DFT results

ilmenite-type NiMnO3
functional: the spin-polarised Bethe-Salpeter equation (on G0W0's levels from HSE06)
lowest crystal-field (d-d) exciton energy calculated with the BSE: 1.15 eV